We ran DFT (r2SCAN) on the (11-23)[1-100] symmetric tilt grain boundary in AlB2-type TiB2 and found that its minimum B-B internuclear distance is 1.71 Å, its minimum B-Ti distance is 2.16 Å and its minimum Ti-Ti internuclear distance is 2.87 Å.